First-principles data

r²SCAN+SOC predicts that the point defect Ge(Al) (next to 6 Al, 2 Pt and 6 Rh) in Rh5PtAl6 [#12] (1 out of 18) has a density of states within about 0.4 eV of the Fermi level of 0.302 states/eV per atom.
hybrid DFT (HSE06) gives the point defect Br(O) (site 1 of 3) in YCrO4F [#12] (1 out of 16) a computed widest gap near the Fermi level of 2.767 eV, a computed gap between filled and empty levels of 2.767 eV, a net spin moment of the cell of 1 μB and a largest spin moment on one atom of 0.812 μB.
TASK gives the point defect H(N) in CrN [#139] (1 out of 16) a density of states within about 0.4 eV of the Fermi level of 0.165 states/eV per atom, a net spin moment of the cell of 0.001 μB and a largest spin moment on one atom of 2.962 μB.
DD-PBE0 predicts that the point defect Cu(Zn) (next to 4 Se) in Zn4SSe3 [#115] (1 out of 16) (remark: doubtful) has a net spin moment of the cell of 1 μB and a largest spin moment on one atom of 0.266 μB.
PET-OMat-S (machine-learned potential) predicts that the point defect Sn(As) in thortveitite-type Ca2As2O7 (1 out of 6) has a substitution energy of 1.75 eV.
r²SCAN+D3(BJ)-ATM predicts that a neutral Te-on-Mo antisite in WMoS3Te [R3m] (54-atom cell, from the pure elements) has a defect formation energy of 5.40 eV.
DFT (r2SCAN) predicts that Cu4Al3 (11-20) [#160] (thickness t = 5.4 Å) has a density of states within about 0.2 eV of the Fermi level of 0.397 states/eV per atom.
WC predicts that WSiO4 [I41md] (remark: doubtful: it includes the strain energy of another functional's geometry) has an energy of mixing from SiO2 and WO2 in the P42/mnm structure of 184.7 meV/atom.
r²SCAN+D3(BJ)-ATM+SOC predicts that Ag4Cu4Ti2SeS7 [#8] (middle one of the dopant pairs) (remark: doubtful: it includes the strain energy of another functional's geometry) has an interaction energy of the pair (negative for attraction) of -0.024 eV.
DFT (LDA) predicts that CrIr4Rh2Pd [#115] has a density of states within about 0.4 eV of the Fermi level of 1.069 states/eV per atom, a spin polarisation near the Fermi level of 6.12 % and a largest spin moment on one atom of 0.840 μB.
LDA+U gives a neutral Mg vacancy (site 2 of 2) in Mg2PbMnO6 [R3] (40-atom cell) a net spin moment of the cell of 10 μB and a largest spin moment on one atom of 2.936 μB.
r²SCAN+SOC predicts that a 2D sheet of TaWS3Se [#8] (3L) has a density of states within about 0.2 eV of the Fermi level of 0.433 states/eV per atom.
DFT-PBEsol gives a neutral As vacancy (site 4 of 5) in Al2B4PAs5 [Cm] (36-atom cell, from the pure elements) a defect formation energy of 2.25 eV.
MS0 gives a 2D sheet of ThNAt [#129] (thickness 1 layer) a hole mass (harmonic mean over directions) of 0.411 m_e.
DFT (r2SCAN) predicts that a neutral He interstitial in Rh2CuSi [P4/mmm] (32-atom cell) has a density of states within about 0.4 eV of the Fermi level of 0.371 states/eV per atom.
DFT-PBEsol predicts that RbAgO2 (100) [#63] (thickness t = 11.6 Å) has an ionization potential of 3.96 eV.
DFT-PBEsol predicts that the point defect Ge(As) in Ba4As [#221] (doped with 12.5% germanium) has a density of states within about 0.4 eV of the Fermi level of 1.326 states/eV per atom.
rev-vdW-DF2 predicts that HgHI [#1] has a mean electron mass of 0.38 electron masses.
rev-vdW-DF2 predicts that 1T-PtS2 [#164] has a computed band gap of 0.21 eV. In the lab, PtS2 (P-3m1) shows a band gap of 0.95 eV.
DFT (r2SCAN) predicts that Ba3Au [Cmcm] has an energy of formation of -0.41 eV per atom.
sX-LDA gives LiN3 [R-3m] a computed band gap of 4.46 eV.
BLYP predicts that the neutral point defect V(Au) in Sc3Au2CuZn3 [#157] (27-atom cell, chemical potentials of the pure elements) (remark: doubtful: it includes the strain energy of another functional's geometry) has a defect formation energy of 1.80 eV.
hybrid DFT (HSE06) gives Cd3Se2Te (010) [#9] (thickness t = 11.4 Å) an electron affinity of 4.10 eV.
r²SCAN+D3(BJ) predicts that the neutral point defect Te(Zr) in HfZr2NbTe8 [#2] (24 atoms/cell) has a mean outward shift of the defect site's first shell of neighbours of 0.064 Å and a largest shift of a host atom of 0.107 Å.
DFT-PBEsol predicts that a sheet of Ta5S8 has a work function of 5.79 eV.
SCAN+rVV10 gives Hg substituting for Ag (5-fold site) in Ag6SiSO8 [I41/amd] (1 in 12) a computed widest gap near the Fermi level of 0.334 eV and a computed gap between filled and empty levels of 0.000 eV.
DFT-PBEsol predicts that W2Al5 [#127] has a bulk modulus of 151 GPa.
DFT (r2SCAN) predicts that the neutral point defect V(In) in InGaB2N4 [#121] (32 atoms/cell) has a mean outward shift of the defect site's first shell of neighbours of 0.025 Å and a largest shift of a host atom of 0.048 Å.
hybrid DFT (HSE06) predicts that the neutral point defect W(Mo) in TaVW4Mo2 [#115] (32-atom cell, chemical potentials of the pure elements) (remark: doubtful: it includes the strain energy of another functional's geometry) has a defect formation energy of 0.07 eV.
PBEsol+SOC predicts that NbRh [#123] has a density of states within about 0.4 eV of the Fermi level of 0.859 states/eV per atom.
DFT (r2SCAN) predicts that the point defect Ir(Ti) in cubic TiAl3 (doped with 25% iridium) has a density of states within about 0.4 eV of the Fermi level of 0.410 states/eV per atom.
DFT-PBEsol predicts that Na2LaYTe2S2 [#10] has a volume of 28.6 Å³ per atom.